Calculations on Al on Ga's site next to Li on Ga's site in wurtzite GaN (P63mc) (charge -1, spin 1/2, about C1 symmetry, nucleus: Ga with 4 N at 1.93 to 1.97 Å, 1.94 Å from the atom with the most spin) with DD-PBE0 on HSE06 geometries yield a ⁶⁹Ga nuclear quadrupole coupling eQV_zz/h of 15.5 MHz and a Voronoi atomic spin population ρ of -0.005 electrons.